Computed values

* α-Al2O3, Cu(Al) defect, spin-polarized, total moment 1 μB at charge state -1 and 0 μB at charge state -2: HISS (remark: such values missed their lab check) luminescence band width at 0 K for capture of an electron by the defect with charge -1 0.64 eV, spectral width of the emission at T = 0 K (h⁺ capture, initial q = -2) 0.62 eV
* W [Im-3m], Ir migration by the vacancy mechanism, on W's site, paired with a vacancy of W: optB86b-vdW on r2SCAN geometries (remark: the same calculation in r2SCAN missed its lab check on differences between solutes) diffusion activation energy at the equilibrium vacancy concentration 4.22 eV, activation energy for diffusion with a frozen-in vacancy concentration 0.95 eV